{"compound": "hexagonal CoO", "method": "r2SCAN+U", "heat of formation [eV per atom]": -1.23, "measured": "CoO (cubic, Fm-3m): formation enthalpy = -238.9 kJ/mol, or -1.238 eV/atom (298 K)"}
{"compound": "V12O29", "space_group": "C2/m", "method": "r2SCAN+U", "heat of formation [eV per atom]": -2.29}